DFT results

Mg₂Zn₃CdSe₂Te₄ (space group C2)
functional: MVS
hole eff. mass (directional harmonic avg.): 0.423 m₀

zirconium ditelluride (ZrTe₂) (space group P6₃mc), cell parameters taken from TiTe₂
functional: HSE06+D3(BJ)
lowest zone-center optical phonon frequency (negative if imaginary): 40.11 cm⁻¹

CsLiMnTe₂ (space group I4̄m2), (001) plane strained biaxially by +0.8%
functional: r²SCAN
remark: not the ground state; without LO-TO splitting
top zone-centre optical mode: 307 cm⁻¹

Al2B5N6P (space group R3m), -1.5% biaxial strain in the (0001) plane
functional: HSE
calculated band gap: 0.0 eV

BaAgN₂ (space group P4/mmm)
functional: r²SCAN
crystallographic density Dx: 6.497 g cm⁻³
mean nearest-neighbour distance: 2.291 Å
a: 4.181 Å
unit cell dimension c: 3.994 Å
average distance from the N site to its 2 nearest neighbors: 2.091 Å

Ca₂BiI (space group R3̄m)
functional: PET-MAD-S 1.6 (machine-learned potential)
B0: 25 GPa

AlIn₂Se₂P₂ (space group C2/m)
functional: mBEEF
density of states within about 0.2 eV of the Fermi energy: 0.301 states/eV per atom

W₆SiAs (space group Pm3̄), cell parameters taken from V₆SiAs
functional: r²SCAN-L
density of states within about 0.2 eV of the Fermi energy: 0.410 states/eV per atom